Within r2SCAN meta-GGA, Mo-site Fe at a (110) planar stacking fault (SF) in tetragonal molybdenum disilicide (space group I4/mmm, No. 139) (R = 1/4[11̄1]) is found to have a Q_Bader(Fe), site nearest the fault plane of 0.04 e, a nearest-neighbor distance of Fe on the site nearest the fault plane of 2.522 Å, a Bader charge of Fe far from the fault of 0.09 e, a distance between Fe and its closest neighboring atom, far from the fault of 2.562 Å and a V_rel (far from the fault) of -3.5 Å³.
Fe substituting for Ga at the I2 intrinsic stacking fault on (0001) in hexagonal gallium(III) nitride (space group P6₃mc, No. 186) (charge state 0) was studied in r2SCAN meta-GGA, where its Q_Bader(Fe), site nearest the fault plane equals 1.52 e, its nearest-neighbor distance of Fe on the site nearest the fault plane equals 1.963 Å, its Bader charge of Fe far from the fault equals 1.54 e, its distance between Fe and its closest neighboring atom, far from the fault equals 1.966 Å and its V_rel (far from the fault) equals 0.9 Å³.
Within r2SCAN meta-GGA, iron diffusion via vacancies in cubic copper (space group Fm3̄m, No. 225) (Cu-site substitutional–vacancy pair, vacancy also on the Cu site) is found to have a Bader charge on Fe at the saddle point of 0.49 e, a transition-state iron magnetic moment of 2.98 μB, a relaxation volume ΔV_rel at the transition state of -0.6 Å³ and a nearest iron-copper distance at the transition state of 2.49 Å.
Within r²SCAN (VASP), interstitial Fe atom at a coherent twin interface on the (111) plane of cubic germanium (space group Fd3̄m, No. 227) (charge state 0) is found to have a Bader charge of Fe at the lowest-energy site in the fault of 0.2 e, a distance from Fe to its nearest Ge neighbour at the most energetically favourable site in the fault of 2.288 Å, a Bader charge of Fe far from the fault of 0.3 e, a d_min(Fe–Ge) far from the fault of 2.483 Å and a V_rel (far from the fault) of 5.4 Å³.
Within r2SCAN meta-GGA, substitutional Fe on the Ag site at the maximum of the generalized stacking fault energy (GSFE) curve for 1/6[112̄] slip on the (111) plane in cubic elemental silver (space group Fm3̄m, No. 225) is found to have a Q_Bader(Fe), site nearest the fault plane of 0.50 e, a nearest-neighbor distance of Fe on the site nearest the fault plane of 2.794 Å, a Bader charge of Fe far from the fault of 0.50 e, a distance between Fe and its closest neighboring atom, far from the fault of 2.864 Å and a V_rel (far from the fault) of -3.4 Å³.
Within r2SCAN meta-GGA, Fe on Ti's site at the stacking fault on (001) in TiSi2 (space group Fddd) (with a shift of 1/4[110], axes b < a < c) is found to have a Q_Bader(Fe), site nearest the fault plane of 0.15 e, a nearest-neighbor distance of Fe on the site nearest the fault plane of 2.496 Å, a Bader charge of Fe far from the fault of 0.16 e, a distance between Fe and its closest neighboring atom, far from the fault of 2.49 Å and a V_rel (far from the fault) of -6.2 Å³.